PBE gives a freestanding sheet of niobium tin selenide (NbSnSe₄) a heat of formation of -0.54 eV/atom.
PBE+D3 gives BN in F-43m a calculated bandgap of 4.48 eV. In the lab, it shows a band gap of 6.0 eV (cubic, uncertainty 0.5 eV, X-ray emission spectra).
PBE+D3(BJ) gives Ga₂TeSe in P3m1 ((0001) plane strained biaxially by -2.4%) a (0001) out-of-plane strain of 1.486 %.
r2SCAN gives the Ti-Pt-Al compound Ti₄PtAl₇ in Pmmm a calculated bandgap of 0.00 eV.
PET-MAD-S 1.6 (machine-learned potential) gives CdZnSSe in P3m1 (with the lattice vectors of HgZnSSe) a compression modulus of 56 GPa.
PBEsol gives Ni3In2Sb2 in C2/m (+3% biaxial strain in the (001) plane, other dimensions held) a calculated bandgap of 0.00 eV.
PBEsol predicts that the In-Pt-Zn compound InPtZn in Imma (under uniaxial strain of -2.4% in the [001] direction) has a calculated bandgap of 0.00 eV.
LDA predicts that SnGeO₄ in Cmmm (under uniaxial strain of +3% in the [100] direction) has a volume per atom of 10.6 Å^3/atom.
PBE+D3(BJ) gives TaWSe₂Te₂ in P-6m2 ((0001) plane strained biaxially by -0.75%) an electronic density of states near the Fermi level (within about 0.2 eV) of 0.806 states/eV per atom, a strain energy per atom of 0.374 meV/atom and a mean in-plane stress σ∥ (positive = tensile) of -0.731 GPa.
PBE predicts that Al₄PAs₃ in Amm2 has an electron effective mass of 0.31 mₑ.
HSE06@PBE predicts that Zn₄SeS₃ in P-43m (P = 15 GPa) has a calculated bandgap of 3.39 eV.
LDA gives InGaPSb in P3m1 (-2.4% biaxial strain in the (0001) plane) a lowest Γ-point phonon frequency excluding acoustic modes (imaginary reported as negative) of 40.82 cm⁻¹.
AM05 predicts that CoZnSi2As2 in R3m has an electronic density of states near the Fermi level (within about 0.2 eV) of 0.461 states/eV per atom.
r2SCAN gives TiO₂ (anatase) a calculated lowest direct bandgap of 2.832 eV. As measured, it has a smallest direct gap of 3.5 eV (anatase).
GFN1-xTB (tight binding) predicts that gallium aluminum arsenide (Ga₂AlAs₃) in Imm2 has a volume per atom of 23.2 Å^3/atom.
PBE+U gives Cr2VO5 in Cmcm a maximum atom-resolved spin moment of 2.950 Bohr magnetons.
PBE gives titanium aluminum nitride (Ti₂AlN₃) in P-3m1 a C33 of 536.0 GPa and a C44 of 181.9 GPa.
PBEsol gives cobalt nickel oxide (CoNiO₂) in P4/mmm (remark: not the ground state; doubtful) an electronic density of states near the Fermi level (within about 0.2 eV) of 1.542 states/eV per atom.
HSE06 gives Ge₄S₃Te in R-3m a calculated lowest direct bandgap of 0.366 eV.
LAK predicts that TiNbCSi in R3m has an electronic density of states near the Fermi level (within about 0.2 eV) of 0.573 states/eV per atom and an average electron speed at the Fermi level of 4.272 10⁵ m/s.
r2SCAN+rVV10 gives TaCrC2 in P-6m2 (at 20 GPa) an electronic density of states near the Fermi level (within about 0.2 eV) of 0.598 states/eV per atom and an average electron speed at the Fermi level of 3.909 10⁵ m/s.
PBE predicts that the Ta-Nb-Co compound Ta₂NbCo₂ in P4/mbm has a total magnetic moment per atom of 0.00 μB per atom.
LDA predicts that tin indium nitride (Sn₂InN) in P6₃/mmc (with the lattice vectors of Ti₂InN) has an electronic density of states near the Fermi level (within about 0.2 eV) of 0.265 states/eV per atom.
PBE predicts that yttrium aluminum oxide (YAlO₃) in R32 (remark: doubtful: it includes the strain energy of another functional's geometry) has a heat of formation of -3.09 eV/atom. In the lab, YAlO3 (perovskite, Pnma) shows a formation enthalpy of -1813.4 kJ/mol (298 K).